Computed values

α-Ga2O3 (R-3c) with Zr/(Zr+Ga) = 6.25% (2.6×10²¹ cm⁻³) (periodic neutral impurities, r2SCAN lattice of the undoped host, spin-orbit coupling neglected) was studied in TASK on r2SCAN geometries (remark: not checked against measurements; one dopant per cell can't show mixed charge states; dopant states pin the Fermi level, so the carrier count is an estimate), where its free-electron density normalized to the dopant density (n/N_dop) equals 0.82.
Within LAK on r2SCAN geometries, an In atom (bonded to 5 O at 2.10 to 2.54 Å) in a-InGaZnO (In:Ga:Zn = 2:1:3) (defect-free, melt-quenched sample 4) (remark: such values missed their lab check, which had only other elements; a learned potential made the glass) is found to have a ¹¹⁵In NQCC (C_Q) of -85 MHz.
Within r²SCAN, an O atom (bonded to 1 Ga and 3 Zn; 2.73 Å from the defect) at an O vacancy (charge 0; the missing O was bonded to 5 Zn; nearest metals Zn at 1.9 Å, Zn at 2.0 Å, Zn at 2.1 Å, Zn at 2.4 Å and Zn at 2.6 Å) in amorphous gallium zinc oxide with an atomic Ga:Zn ratio of 1:5 (remark: such values missed their lab check; a learned potential made the glass) is found to have an oxygen-17 quadrupolar coupling C_Q of -3.16 MHz and an electric field gradient asymmetry parameter of 0.34.
Within HISS + one-dimensional multiphonon theory with HSE06 coupling, a substitutional N impurity at the O site in anatase titanium(IV) oxide (net magnetization 2 μB (q = +3), 1 μB (q = +2), metastable geometry for q = +3) (remark: one charge is never the lowest (negative U); a lower electronic state was found; one vibration describes it poorly; other routes probably dominate; depends on where the coupling is taken; such values missed their lab check badly, and real capture can be far faster) is found to have an electron capture cross-section σn at 300 K via direct multiphonon emission, defect charge q = +3 before capture of 6.1e-18 cm².
a short-circuited Pd(111)/ZrO2(001)/Pd(111) capacitor with a polar Pca2_1 film (8 cation layers thick, fcc Pd strained to match the film, abrupt interfaces, single domain, polarization referenced to cubic fluorite) was studied in PBEsol with a finer k-mesh on r2SCAN+rVV10 geometries (remark: the same calculation in HSE06 missed its lab check; the electrode is strained by up to 5.9%), where its hole injection barrier at the electrode to which the polarization points equals 1.31 eV.
an unsupported (001) nanosheet comprising 6 cationic layers of antipolar Pbca-ZrO2 (2 Gd on Zr sites and 1 O vacancy per 53 Å² cell, dopants in the innermost layers, clean surfaces, indices of the 10.1 × 5.3 × 5.1 Å bulk cell) was studied in r2SCAN+rVV10 (remark: not checked against measurements; the doped film is only metastable), where its ⟨ECoN⟩ of Gd equals 7.05, its avg. bond length (Gd) equals 2.316 Å, its mean net atomic charge of Gd from Bader analysis equals 2.12 e, its Gd–Gd nearest-neighbour separation equals 4.85 Å, its min. V_O–Gd spacing equals 3.28 Å and its average bond vector change in regions remote from the dopants equals 0.14 Å.
gaseous Ru(NH2)(hfac)(CO)2⁺ (cation of: amidodicarbonyl(hexafluoroacetylacetonato)ruthenium) was studied in ωB97M-V//ωB97X-D3(BJ), where its ground-state spin multiplicity (2S + 1) equals 2.
An O atom (bonded to 3 Ga; 3.87 Å from the defect) at interstitial H (charge -1; as H on metal; nearest metals Ga at 1.5 Å, Ga at 2.7 Å, Ga at 2.8 Å, Ga at 2.9 Å and Ga at 3.1 Å) in amorphous In-Ga oxide (In:Ga = 1:5) was studied in r²SCAN (remark: not checked against measurements; a learned potential made the glass; usually not the lowest form at this charge; without the cell's charged background, about 0.2 eV higher per unit of positive charge; with the core hole its sign may differ), where its ΔEB(O 1s, initial state) with respect to the pristine-film O average equals -0.45 eV and its initial-state oxygen 1s core-electron binding energy minus that of the same atom without the defect equals -0.45 eV.
Within LAK on r2SCAN geometries, an O atom (bonded to 1 Ga and 3 Zn at 1.83 to 2.40 Å) in a-InGaZnO (In:Ga:Zn = 1:3:6) (defect-free, melt-quenched sample 5) (remark: such values missed their lab check; a learned potential made the glass) is found to have an oxygen-17 quadrupolar coupling C_Q of 2.97 MHz.
the reactant complex of the gas-phase protolysis WH(CH3O)Cp2 + CH3OH → W(CH3O)2Cp2 + H2 (in the singlet electronic state) was studied in r2SCAN-D4//ωB97X-D3(BJ) (remark: not checked against measurements), where its enthalpy relative to the separated reactants at 298 K equals -44.1 kJ/mol.
A surface Si atom (bonded to 3 Si, and to C of the adsorbate; 2.0 Å below the adsorbate-free surface's top heavy atom) beside reacted AlMe3 (split into C2H6AlBr (with Br from the slab, with no bond to the surface) and CH3 (on Si)) on Si(100)-(2×1):Br with Br–Si–Si–Br dimers (adsorbate coverage of 0.85 per nm²) was studied in r2SCAN+rVV10 (remark: other products may be lower), where its Si-Si bond length (min) equals 2.36 Å, its longest Si–Si bond equals 2.41 Å and its r(Si_surf–C_ads) equals 1.88 Å.
A substitutional Cd impurity at the Sn site in tetragonal rutile tin(IV) oxide (charge 0, spin 1, about D2h symmetry, nucleus: O with 2 Sn at 2.04 to 2.05 Å and 1 Cd at 2.15 Å, with the most spin, mean of 4 alike) was studied in r2SCAN on HSE06 geometries, where its ¹⁷O nuclear quadrupole coupling e²Qq/h equals 8.08 MHz and its Voronoi atomic spin population ρ equals 0.248 electrons.
Within r2SCAN+rVV10, the reaction O-H* + O-Pd(hfac)* → (O)2Pd* + Hhfac (later ligand exchange; following O-H* + Pd(hfac)2 → O-Pd(hfac)* + Hhfac; the grafted Pd is bonded to one O and one OH of the surface) on a-SiO2 slab with a surface OH concentration of 4.1 per nm² (simulation box cross-sectional area: 1.45 nm2) (remark: may be largely strain; one patch of a glass that a learned potential made) is found to have a post-reaction bond distance R(Pd-O) of the newly formed bond of 1.89 Å.
Within rev-vdW-DF2, the band of the bend of OH bonded to two Hf (the 2nd highest in wavenumber of 3 such; one mode per cell) at the reacting site after the step O-H* + HfCl4 → O-HfCl3* + HCl on hydroxylated (-111) surface of monoclinic HfO2 with 2.3 terminal OH/nm² and 2.3 bridging OH/nm² (computational cell 1.3 nm² in area) (remark: such values missed their lab check in r2SCAN+rVV10; the product may have lower forms) is found to have a harmonic vibrational wavenumber ν̃ of 936 cm⁻¹.
A freestanding 1.07-nm-thick (11-20)-oriented thin film of IrAl3 [P6_3/mmc] (5-layer slab at 300 K, current in the [0001] direction) was studied in PBEsol on rescaled r2SCAN geometries (remark: not checked against measurements), where its G_ball/W equals 3.58 G₀/nm, its ballistic Landauer conductance per cross-sectional area G/A equals 0.260 ×10¹⁵ S/m², its (G_bal/A)/(G_bal/A)_bulk equals 0.663 and its relative conductivity σ/σ_bulk (constant-τ approximation, same τ for both) equals 0.504.
Within DD-r2SCAN, a substitutional Ag dopant in diamond-cubic germanium [Fd-3m] (global-minimum configuration found for each charge state) (remark: the spin is unsure; one charge would lose its carrier to a band) is found to have a (+1/0) defect level above the top of the valence band of -0.03 eV, a d(ET − EV)/dp, +1/0 level of 4 meV/GPa and a pressure coefficient of EC − ε(+1/0) of 44 meV/GPa. In experiments on Ge (Fd-3m), the defect level above the valence band is 0.035 eV (for Ag, donor, +/0, DLTS).
Within binary-encounter-Bethe (BEB) theory on G0W0 levels//ωB97X-D3(BJ), gaseous CoCp(C4H6) (name: (butadiene)(cyclopentadienyl)cobalt) (remark: not checked against measurements) is found to have a peak total electron-impact ionisation cross-section of 26.8 Å² and an electron energy at the ionization cross section maximum of 80 eV.
Within HISS, Si4O5N2/Si(001) interface with a nearby oxygen vacancy (4.8 Å into the a-Si4O5N2 layer from interface 2, bonded to 2 Si, EF at EV(Si), reference: O2 molecules) (remark: one site in one model; the carrier is trapped on other atoms nearby; its rebonding leaves an atom further out short of a bond; not checked against measurements) is found to have a formation energy (q = +1) of 6.44 eV.
gaseous CoBr3 (name: cobalt tribromide) was studied in binary-encounter-Bethe (BEB) theory on G0W0 levels//ωB97X-D3(BJ) (remark: not checked against measurements), where its total electron-impact ionization cross section at 100 eV equals 14.7 Å², its total electron-impact ionization cross section at 200 eV equals 11.6 Å², its total electron-impact ionization cross section at 500 eV equals 6.91 Å² and its total electron-impact ionization cross section at 1000 eV equals 4.23 Å².
An O atom (bonded to 2 Ga and 1 Zn; 3.97 Å from the defect) at interstitial H (charge +1; as a hydroxyl; nearest metals Ga at 2.3 Å, Ga at 2.4 Å, Ga at 2.6 Å, Ga at 3.3 Å and Ga at 3.3 Å) in amorphous gallium zinc oxide with an atomic Ga:Zn ratio of 2:1 was studied in LAK on r2SCAN geometries (remark: such values missed their lab check; a learned potential made the glass), where its oxygen-17 quadrupolar coupling C_Q equals 4.41 MHz.
Sn substituting for Ga near the a-HfO2/a-InGaZnO4 interface (distance to interface 1 = 6.2 Å, in a-InGaZnO4, O coordination number 4) was studied in TASK (remark: one site in one model; shallow levels aren't counted), where its charge state stable throughout the band gap of amorphous InGaZnO4 equals 1 e.
Within r²SCAN, Be at the Σ3 (111)[1-10] symmetric tilt grain boundary in bcc Mo (substituting for Mo 2.9 Å from the boundary plane, one solute atom per 0.69 nm²) (remark: this method missed its lab check) is found to have a solute binding energy relative to a substitutional site in bulk Mo, negative if bound of 0.17 eV.
Within ωB97X-D3(BJ), an intermediate in the gas-phase exchange of ligands between WOF4 and BCl3 to give WOClF3 and BCl2F (S = 0, new bonds formed and old bonds not yet broken) is found to have a distance between the W and F atoms whose bond is broken in the reaction of 2.05 Å, a MBO(W–F) for the bond broken during the reaction of 0.48, a distance between the B and Cl atoms whose bond is broken in the reaction of 1.92 Å, a MBO(B–Cl) for the bond broken during the reaction of 0.88, a r(W–Cl) for the bond made in the reaction of 2.64 Å and a W-Cl MBO (bond formed on reaction) of 0.42.
the gas-phase dissociative electron attachment e⁻ + SbMe2(NHtBu) → SbMe2 + NHtBu⁻ was studied in r2SCAN-D4//ωB97X-D3(BJ) (remark: not checked against measurements), where its Eth (thermochemical, 0 K) equals 1.69 eV.